Calculations on CsAgCl2 (P4/mmm) with MACE-MPA-0 (machine-learned potential) yield a mixing enthalpy with respect to Fm-3m CsCl and Fm-3m AgCl of 216.5 meV atom⁻¹.